DFT results

Si$_2$C$_3$ (Imma, no. 74)
functional: PET-OMAD-S (machine-learned potential)
remark: doubtful: it includes the strain energy of another functional's geometry
ΔH$_f$: 0.44 eV/atom

PbHg$_2$Se$_2$Te (P3m1, no. 156)
functional: r²SCAN
ΔH$_f$: -0.23 eV/atom